Q: What does rMS-RPBEl give for La<sub>2</sub>IrGe in P2<sub>1</sub>/m, monoclinic (remark: doubtful: it includes the strain energy of another functional's geometry)?
A: The formation energy is -0.7 eV/atom.

Q: What does DFT-PBEsol give for Cd<sub>2</sub>Ga<sub>2</sub>Sn<sub>3</sub> in P-1, triclinic?
A: The bulk modulus is 52 GPa.

Task: estimate the hybrid DFT (HSE06) result for TiMoAs<sub>2</sub> in Pmc2<sub>1</sub>, orthorhombic (remark: doubtful: it includes the strain energy of another functional's geometry).
Answer: formation energy -0.7 eV/atom

Task: estimate the TM result for BaAu<sub>2</sub>AlSn in P4/nmm, tetragonal (under 1.5 GPa).
Answer: electronic density of states near the Fermi level (within about 0.2 eV) 0.564 states/eV per atom

Q: What does DFT-PBEsol give for ordered CuIn<sub>0.5</sub>Al<sub>0.5</sub>Se<sub>2</sub> in Aem2, orthorhombic?
A: The formation energy is -0.5 eV/atom.

Task: estimate the PET-MAD-S 1.6 (machine-learned potential) result for ordered Pt<sub>2</sub>CdIn<sub>0.5</sub>Ga<sub>0.5</sub> in P4/mmm, tetragonal.
Answer: formation energy -0.5 eV/atom

Q: What does rVV10 give for C2N2S3 in Pnma (on the lattice of C2N2Se3)?
A: The frequency of the lowest Γ-point optical mode (negative values denote imaginary frequencies) is 31.39 cm⁻¹.

Task: estimate the DFT-PBEsol result for La<sub>4</sub>Ti<sub>3</sub>O<sub>12</sub> in R-3, rhombohedral ((11-20)-plane biaxial strain: -3%).
Answer: orientationally averaged effective hole mass (harmonic average) 1.065 mₑ, strain energy per atom 22.31 meV/atom and mean biaxial stress (tension positive) -10.12 GPa

Q: What does SevenNet-l3i5+D3(BJ) (machine-learned potential) give for carbon dioxide in P4<sub>2</sub>/mnm, tetragonal?
A: The elastic constant C<sub>11</sub> is 6.41 GPa, the elastic constant C<sub>12</sub> is 8.33 GPa, the elastic constant C<sub>13</sub> is 7.16 GPa, the elastic constant C<sub>33</sub> is 24.12 GPa and the elastic constant C<sub>44</sub> is 6.99 GPa.

Q: What does DFT (r2SCAN) give for Pd<sub>4</sub>AuIn in C2/m, monoclinic ((001)-plane biaxial strain: -1.6%)?
A: The volume is 16 Å^3/atom.

Task: estimate the DFT-PBEsol result for In<sub>3</sub>AsSb<sub>2</sub> in P-3m1, trigonal (uniaxial [0001] strain of -1.6%).
Answer: electronic density of states near the Fermi level (within about 0.4 eV) 0.530 states/eV per atom

Task: estimate the HSEsol result for Ca<sub>2</sub>Ga<sub>2</sub>O<sub>5</sub> in Ima2, orthorhombic (uniaxial [010] strain of -2.4%).
Answer: computed E<sub>g</sub>^dir 3.991 eV and median photon energy of the optical transitions 10.85 eV